Calculated properties

Task: estimate the PBEsol result for BaCa2P2 (barium calcium phosphide) (space group P-3m1) (under uniaxial strain of +3% in the [11-20] direction).
Answer: frequency of the lowest Γ-point optical mode (negative values denote imaginary frequencies) 76.90 cm^-1, average ε_∞ 7.077 and directionally averaged long-wavelength refractive index 2.660